DFT results

tetragonal (P42/nmc) ZrO2 with Si on 6.25% of the cation sites and Ce on 6.25% of the cation sites, stress-free, one quasi-random Zr28Si2Ce2O64 cell by DFT-PBEsol (remark: not checked against measurements) => pseudocubic lattice parameter, shortest axis 5.087 angstrom, intermediate pseudocubic lattice parameter 5.115 angstrom, long-axis lattice parameter of the pseudocubic cell 5.117 angstrom
4-atom Rh cluster on TiN(111) capped by 1 ML O occupying the N sites of the following layer by r2SCAN+rVV10 (remark: an idealized termination; this method missed its lab check; reactions weren't searched for, so a lower one may exist) => energy of the surface-bond-breaking configuration relative to the lowest-energy intact configuration -0.29 eV
a-Si3N4 with 4.3 NH2 sites and 4.3 NH sites per nm² of surface, surface Si atom (bonded to 5 N, and to F of the adsorbate; 3.0 Å below the adsorbate-free surface's top heavy atom) beside reacted NF3 (split into N2 (with N from the slab, with no bond to the surface), 2 × F (on Si) and HF (with H from the slab, with no bond to the surface)), coverage 0.86 per nm² by r2SCAN ΔSCF on r2SCAN+rVV10 geometries (remark: its lab check passed, but had no case like this; one small patch, and a learned potential made the glass; the surface is metastable, as it has a lower form; other products may be lower) => Si 2p3/2 binding energy (referenced to the vacuum level of the adsorbate-free surface, calibrated to one measured line) 105.71 eV, ΔBE(Si 2p3/2) vs. the substrate peak 0.47 eV, Si 2p3/2 XPS shift due to initial-state effects, measured from the substrate's own peak 0.45 eV, Si 2p3/2 final-state shift vs. the substrate line 0.02 eV
noncentrosymmetric orthorhombic Pca2₁ polymorph of HfO2, (001) film at 0% biaxial strain, uniform polarization reversal with oxygen crossing the cation planes, through Pbcm by DFT-r2SCAN (remark: the same calculation in r2SCAN+rVV10 missed its lab check; real films switch at far lower fields) => intrinsic coercive field from the maximum slope of the switching path, forward 18.5 MV/cm, backward intrinsic coercive field (maximum-slope estimate from the switching path) 18.6 MV/cm